{"compound": "V2Pd", "space_group": "Fd-3m", "method": "HISS", "mean density of states in a window of roughly ±0.4 eV centred on E_F [states/eV per atom]": 0.582}
{"compound": "RhAl3", "space_group": "P63/mmc", "system": "Ga substituting for Al (3-fold site), 1 in 24", "method": "AM05", "mean density of states in a window of roughly ±0.4 eV centred on E_F [states/eV per atom]": 0.231}